Computed values

compound & symmetry & functional & energy separation between the two highest valence bands [eV] \\
\hline
Br6 Ca1 In1 Y1 & No. 163 & r²SCAN+rVV10 & 0.41 \\
Ga1 La1 Po2 & No. 166 & r²SCAN+rVV10 & 0.98 \\
O4 Rb2 Sb1 Tl1 & No. 82 & r2SCAN & 1.14 \\
Cl7 Mg2 Tl3 & No. 65 & r²SCAN+rVV10 & 0.21 \\
F5 Sb1 Sn1 & No. 9 & r2SCAN & 0.37 \\
Cl8 Na3 Sn1 Tl3 & No. 166 & r²SCAN+rVV10 & 0.72 \\
I1 La1 Li2 O6 & No. 148 & r2SCAN & 0.00 \\
Ca1 Na4 P2 & No. 166 & r2SCAN & 0.06 \\
Cs3 Dy3 S8 Zr1 & No. 166 & r²SCAN+rVV10 & 0.00 \\
Hf1 Rb2 Se3 & No. 63 & r²SCAN+rVV10 & 0.10 \\
Br1 Cu1 Ga1 I3 & No. 1 & r²SCAN+rVV10 & 0.01 \\
TlDySe2 & R-3m & r²SCAN+rVV10 & 1.01 \\
O13 Se3 Sr2 V2 & No. 14 & r2SCAN & 0.00 \\
Cl1 H1 Se1 Tl2 & No. 11 & r²SCAN+rVV10 & 0.08 \\
C₃H₇Br₂NO₂Pb & No. 14 & r²SCAN+rVV10 & 0.00 \\
O6 P2 Sr1 & No. 15 & r2SCAN & 0.03 \\
(NO)(BrF4) & I4cm & r²SCAN+rVV10 & 0.00 \\
Sr3NbN3 & P63/m & r2SCAN & 0.00 \\
As1 K3 O3 S1 & No. 161 & r2SCAN & 0.00 \\
C9H7CrNO3 & P-1 & r²SCAN+rVV10 & 0.04 \\
Y2H2BrCl3 & P3m1 & r²SCAN+rVV10 & 0.29 \\
C6H5NO4S & P21/c & r²SCAN+rVV10 & 0.00 \\
C₄H₁₄O₈P₂Zn & No. 15 & r²SCAN+rVV10 & 0.03 \\
K1 O5 Si1 Ta1 & No. 15 & r2SCAN & 0.04 \\